DFT results

CsIF (space group No. 139) / WC / average volume per atom: 31.7 Å^3/atom